## tetragonal FrMnP (space group #129)
r2SCAN+rVV10 results
electron density of states mass: 0.34 m_e
effective density of conduction states at 300 K: 5.1e+18 per cm³
distance to the next conduction band of its spin: 0.05 eV
hole mass: 0.81 m_e
hole density of states mass: 2.6 m_e
effective density of valence states at 300 K: 1e+20 per cm³

## CsAgF5 (space group Immm)
DFT-r2SCAN results
electron mass (along a): 0.049 m_e
electron mass (along c): 17 m_e
electron mass (along b): 32 m_e

## Mg2Pt2Zn3 (space group C2/m)
DFT-r2SCAN results
resistivity times mean free path along worst axis: 13.5 ×10⁻¹⁶ Ω m²

## monoclinic CrF8H2Na2 (space group #12)
r2SCAN+U results
electrons per atom (filled shells, Cr 3d): 3.7
band centre from the valence band top (filled shells, Cr 3d): -3.17 eV
electrons per atom (filled shells, H 1s): 0.3
band centre from the valence band top (filled shells, H 1s): -6.53 eV
electrons per atom (filled shells, F 2p): 5.6
band centre from the valence band top (filled shells, F 2p): -2.90 eV